[MACE-MPA-0 (machine-learned potential)] AgYCaSrSe4 (P2/m, monoclinic), (001) biaxial strain, ε = +1.6%: E_strain = 3.537 meV per atom, average in-plane stress (σxx + σyy)/2 (tensile > 0) = 1.306 GPa
[r2SCAN+D3(BJ)] sodium silver indium chloride NaAg2InCl6 (R3, rhombohedral), (0001) biaxial strain, ε = -4.5%: V/N = 23.1 Å^3/atom